DFT results

Compound	System	Functional	Remark	Lower end of the estimated range of log10 of the Mo(110) versus hydroxylated SiC uptake-rate ratio at 250 °C	Lower end of the estimated range of log10 of the Mo(110) versus hydroxylated SiC uptake-rate ratio at 400 °C	Lower end of the estimated range of log10 of the Mo(110) versus hydroxylated SiC uptake-rate ratio at 550 °C	Upper limit of log10 of the uptake rate on Mo(110) over that on hydroxylated SiC at 250 °C	Upper limit of log10 of the uptake rate on Mo(110) over that on hydroxylated SiC at 400 °C	Upper limit of log10 of the uptake rate on Mo(110) over that on hydroxylated SiC at 550 °C
bare Mo(110) versus 4H-SiC(0001), with one OH on each top Si atom	initial uptake of MoO2Cl2 after the inhibitor aniline (100 Pa; a full layer wherever it stays), P_prec = 10 Pa	transition-state theory on optB88-vdW//r2SCAN+rVV10 (no better than guessing on published processes)	r2SCAN+rVV10 missed its lab check on sticking probabilities; first steps on ideal surfaces, not a film's selectivity; the limits are for a further step that takes 1 s or no time; this approach missed its lab check on selectivity; uptake on Mo(110) may be too high; uptake on hydroxylated SiC is rough	-2.2	-1.5	-1.1	7.3	5.9	5.0